Computed values

| Compound | Symmetry | Method | Energy relative to the rutile phase [meV atom⁻¹] |
|---|---|---|---|
| GeO2 | Fm-3m | PBEsol | 664.6 |